Calculated properties

Ba4SiGeO8 (Pmn21) | DFT (LDA) (remark: doubtful: it includes the strain energy of another functional's geometry) | enthalpy of mixing ΔH_mix from the Pnma end members Ba2SiO4 and Ba2GeO4 4.206 meV per atom